Simulation summary

[DFT (PBEsol)] Co1 Fe4 (space group Fmmm, orthorhombic), shear strain of +6.75% between the [100] and [010] directions: average nearest-neighbor distance = 2.344 angstrom, shortest Fe nearest-neighbour distance = 2.344 angstrom, maximum distance from Fe to its first-shell neighbors = 2.497 angstrom
[r2SCAN meta-GGA] Sr2FeTaO6 (space group P4/mmm), +1.5% uniaxial strain along [100], other dimensions held: average nearest-neighbor distance = 2.114 angstrom, shortest O nearest-neighbour distance = 1.956 angstrom, maximum distance from O to its first-shell neighbors = 2.094 angstrom
[DFT (PBEsol)] Ag3 Cu1 Ni2 Sn2 (space group P-4m2, tetragonal), biaxially strained by +1.6% in the (001) plane, cell otherwise fixed: average nearest-neighbor distance = 2.731 angstrom, shortest Sn nearest-neighbour distance = 2.703 angstrom, maximum distance from Sn to its first-shell neighbors = 3.357 angstrom
[PBE+D3(BJ)] Re1 S4 V1 (space group P-3m1, trigonal), biaxially strained by +1.5% in the (0001) plane, cell otherwise fixed: average nearest-neighbor distance = 2.371 angstrom, shortest Re nearest-neighbour distance = 2.389 angstrom, maximum distance from Re to its first-shell neighbors = 2.405 angstrom
[DFT (PBEsol)] boron monoarsenide (space group P6_3mc, hexagonal), at the lattice parameters of BP: average nearest-neighbor distance = 1.954 angstrom, avg. NN distance at the As site (4 neighbors) = 1.958 angstrom
[r2SCAN meta-GGA] In1 Pd2 Sr2 (space group C2/c, monoclinic), ε = +1.6% along [001], all other strain components zero: average nearest-neighbor distance = 2.953 angstrom, shortest Sr nearest-neighbour distance = 3.215 angstrom, maximum distance from Sr to its first-shell neighbors = 3.913 angstrom
[DFT (PBE)] ordered W0.5Mo0.5O3, 2D sheet, isotropic in-plane strain of +2.4%: average nearest-neighbor distance = 1.819 angstrom, distance between the outermost atomic planes = 6.313 angstrom, maximum distance from W to its first-shell neighbors = 1.974 angstrom
[DFT (PBEsol)] Al1 C4 Nb6 Si1 (space group P-6m2, hexagonal), shear strain of +1.5% between the [11-20] and [1-100] directions: average nearest-neighbor distance = 2.276 angstrom, shortest C nearest-neighbour distance = 2.158 angstrom, maximum distance from C to its first-shell neighbors = 2.233 angstrom
[DFT (PBE)] Na2 Nb1 O6 Ta1 (space group P4/mmm, tetragonal), biaxially strained by -3% in the (001) plane, cell otherwise fixed: average nearest-neighbor distance = 2.098 angstrom, shortest Ta nearest-neighbour distance = 1.928 angstrom, maximum distance from Ta to its first-shell neighbors = 1.994 angstrom
[DFT (PBE)] Si2CGe (space group P3m1), +1.6% biaxial strain in the (11-20) plane, other dimensions held: average nearest-neighbor distance = 2.084 angstrom, shortest C nearest-neighbour distance = 1.917 angstrom, maximum distance from C to its first-shell neighbors = 2.123 angstrom
[DFT (PBEsol)] SnO, sheet, +1.6% uniaxial strain in its plane, at right angles to a shortest lattice vector: average nearest-neighbor distance = 2.216 angstrom, distance between the outermost atomic planes = 2.354 angstrom, shortest O nearest-neighbour distance = 2.216 angstrom, maximum distance from O to its first-shell neighbors = 2.233 angstrom, in-plane strain perpendicular to the loading direction = -1.840 %
[DFT (PBE)] Mn1 N2 V1 (space group R-3m, rhombohedral), ε = -3% along [11-20], all other strain components zero: average nearest-neighbor distance = 2.023 angstrom, shortest V nearest-neighbour distance = 2.041 angstrom, maximum distance from V to its first-shell neighbors = 2.068 angstrom
[DFT (PBE)] LaNaO2 (space group R-3m), on the lattice of LaCuO2: average nearest-neighbor distance = 2.074 angstrom, avg. NN distance at the Na site (2 neighbors) = 1.967 angstrom
[DFT (PBEsol)] NdTaO4 (space group P2/c), +2% biaxial strain in the (010) plane, other dimensions held: average nearest-neighbor distance = 2.015 angstrom, shortest Ta nearest-neighbour distance = 1.892 angstrom, maximum distance from Ta to its first-shell neighbors = 2.190 angstrom
[DFT (PBE)] Hf1 O8 Si2 Sn1 (space group P2, monoclinic), biaxially strained by +2% in the (010) plane, cell otherwise fixed: average nearest-neighbor distance = 1.862 angstrom, shortest Si nearest-neighbour distance = 1.811 angstrom, maximum distance from Si to its first-shell neighbors = 1.936 angstrom
[DFT (PBE)] germanium(IV) selenide (space group Fdd2, orthorhombic), biaxially strained by +2.25% in the (001) plane, cell otherwise fixed: average nearest-neighbor distance = 2.404 angstrom, shortest Ge nearest-neighbour distance = 2.402 angstrom, maximum distance from Ge to its first-shell neighbors = 2.416 angstrom
[DFT (PBEsol)] Al4 Nb1 Sb4 Sc2 V1 (space group C222, orthorhombic), biaxially strained by +1.6% in the (010) plane, cell otherwise fixed: average nearest-neighbor distance = 2.787 angstrom, shortest Al nearest-neighbour distance = 2.778 angstrom, maximum distance from Al to its first-shell neighbors = 3.633 angstrom
[rev-vdW-DF2] Mo4 S5 Se1 Te2 (space group P3m1, trigonal), biaxially strained by -4.5% in the (0001) plane, cell otherwise fixed: average nearest-neighbor distance = 2.452 angstrom, shortest Mo nearest-neighbour distance = 2.380 angstrom, maximum distance from Mo to its first-shell neighbors = 2.704 angstrom
[rVV10] ordered W0.5Mo0.5Te2 (space group P-6m2, hexagonal), ε = +1.6% along [1-100], all other strain components zero: average nearest-neighbor distance = 2.769 angstrom, shortest W nearest-neighbour distance = 2.771 angstrom, maximum distance from W to its first-shell neighbors = 2.781 angstrom
[DFT (PBEsol)] trigermanium tetranitride (space group P31c, trigonal), ε = -2.25% along [1-100], all other strain components zero: average nearest-neighbor distance = 1.822 angstrom, shortest N nearest-neighbour distance = 1.814 angstrom, maximum distance from N to its first-shell neighbors = 1.843 angstrom
[DFT (PBE)] Bi4 Ge1 Sn1 Te8, 2D sheet, in-plane uniaxial ε = +3%, ⊥ shortest lattice translation, other dimensions kept constant: average nearest-neighbor distance = 3.083 angstrom, distance between the outermost atomic planes = 11.04 angstrom, shortest Bi nearest-neighbour distance = 3.073 angstrom, maximum distance from Bi to its first-shell neighbors = 3.379 angstrom
[DFT (PBE)] Al4 C6 Cr3 (space group R-3m, rhombohedral), at the lattice parameters of Al4Ta3C6: average nearest-neighbor distance = 2.069 angstrom, avg. NN distance at the Cr site (6 neighbors) = 2.224 angstrom
[r2SCAN meta-GGA] CsGa7 (space group R-3m), +2% uniaxial strain along [0001], other dimensions held: average nearest-neighbor distance = 2.744 angstrom, shortest Cs nearest-neighbour distance = 3.845 angstrom, maximum distance from Cs to its first-shell neighbors = 4.387 angstrom
[DFT (PBEsol)] Hf1 Ru1 Si1 (space group F-43m, cubic), at the lattice parameters of VRuSi: average nearest-neighbor distance = 2.450 angstrom, avg. NN distance at the Hf site (4 neighbors) = 2.450 angstrom